Simulation summary

Formula	Case	Functional	Remark	Wavenumber of the soft transverse optical phonon polarised along a [1/cm]	Soft-mode frequency ω_s in the b direction [1/cm]	Wavenumber of the soft transverse optical phonon polarised along c [1/cm]	Relative weight of the soft mode in the phonon part of the permittivity (E ∥ a)	Relative weight of the soft mode in the phonon part of the permittivity (E ∥ b)	Soft-mode fraction of the ionic dielectric constant along c
anatase TiO2 with 1 Be for Ti and 1 O vacancy in 16 formula units	lowest arrangement found, stress-free, space group P1, the ideal anatase cell's axes a ≤ b	PBEsol	the same calculation in r2SCAN+rVV10 missed its lab check; the cell is polar, so this may be a frozen ferroelectric's response	222	245	308	0.20	0.10	0.11